First-principles data

Formula; Space group; Theory; Remark; Formation enthalpy [eV/atom]; experiment
ordered Ta₀.₇₅Nb₀.₂₅PtSi; Pm; r²SCAN; -; -0.78; -
Ag4 Pt5; I4/mmm; BEEF-vdW; doubtful: it includes the strain energy of another functional's geometry; 0.04; -
Zr2TiCo6P6; Fmmm; PBEsol; doubtful: it relaxed to a cell whose proportions differ from the given one's by over 8%; -0.99; -
Cr1 Ir1 Ti1 Zn1; F4̄3m; LDA; doubtful: it includes the strain energy of another functional's geometry; -0.29; -
C1 Ge2 Pb1 Si6; Cm; r²SCAN; -; 0.26; -
C6 Hf4 Nb1 W3; P1; PET-OMAD-S (machine-learned potential); -; -0.66; -
Co3 Ni2 Si5; P4/mmm; PBEsol; -; -0.47; -
CuNbSe3; R-3; r²SCAN; -; -0.58; -
PtAuAgZn; P4mm; PET-MAD-S 1.6 (machine-learned potential); -; -0.28; -
Mg1 Sc2 Si2; P4/mbm; LAK; -; -0.65; -
Nb1 Ta2 W13; Amm2; SCAN; doubtful: it includes the strain energy of another functional's geometry; -0.04; -
In1 La1 Pd1 Pt1; P6̄m2; HSE06; doubtful: it includes the strain energy of another functional's geometry; -1.04; -
Fe3C-type Pt₃Si; -; r2SCAN+rVV10; doubtful: it includes the strain energy of another functional's geometry; -0.52; Pt3Si (phase not stated): formation enthalpy = -211 kJ/mol (298 K)
Si1 Y1; Cmcm; HSE06; -; -0.90; -
Al4 Cu4 In1 Sc4 Sn3; Immm; MACE-MPA-0 (machine-learned potential); -; -0.32; -
γ-Ba₄Ta₂O₉; P6₃/m; HSE06; -; -3.06; -
BaTiAs2O8; P-3; r²SCAN; -; -2.31; -
Co4Ni2Al9; R3; PET-OMat-S (machine-learned potential); -; -0.51; -
Au1 Ba3 Rh1 Sr1; Pmm2; PBEsol; -; -0.30; -
Ag3 As1 Ca3 P2; P6̄; PBEsol; -; -0.81; -
Ba2 P1 Sb1 Sn1; P2₁/m; PET-OMat-S (machine-learned potential); doubtful: it relaxed to a cell whose proportions differ from the given one's by over 8%; -0.81; -
ordered W₀.₇₅Mo₀.₂₅C; P6̄m2; HSE06; doubtful: it includes the strain energy of another functional's geometry; -0.20; -
Mg1 Sc1 Zr2; P4mm; HSE06; doubtful: it includes the strain energy of another functional's geometry; 0.00; -
ordered W₀.₅Mo₀.₅Si; P4mm; optB86b-vdW; doubtful: it includes the strain energy of another functional's geometry; -0.31; -
Co2 Cu9 Sb1; P3̄m1; PBEsol; not the ground state; 0.17; -
Ir1 Sc1 Sn1; P6̄2m; r2SCAN+D3(BJ); -; -0.91; -
ordered Hf₀.₈Zr₀.₂S₀.₂Te₁.₈; Cm; PET-OMat-S (machine-learned potential); doubtful: it includes the strain energy of another functional's geometry; -0.91; -
N1 Sn1 Ti2; P6₃/mmc; r²SCAN; -; -1.17; -
F3 Li2 Mo1 Na1 O3; R3; HSE06; -; -2.56; -
Ge2 O7 Sb2; C2/m; SevenNet-l3i5 (machine-learned potential); -; -1.42; -
Rh2 Sc7 Se2; Imm2; r²SCAN; -; -1.11; -
Ca1 Cu1 Ru1 Si2; I4̄m2; r2SCAN+SOC; -; -0.55; -